First-principles data

amorphous HfO2 surface with an OH density of 6.7 nm⁻², trimethylgallium adsorbed on a full inhibitor layer of (dimethylamino)trimethylsilane (bound by SiMe3(NMe2) + H* → SiC3H9* + C2H7N; 2.5 per nm²), 1.19 nm² cell
functional: HSE06-D3(BJ)//r²SCAN+rVV10
remark: not checked against measurements; one patch of a glass that a learned potential made
molecular adsorption energy (negative if bound): -0.86 eV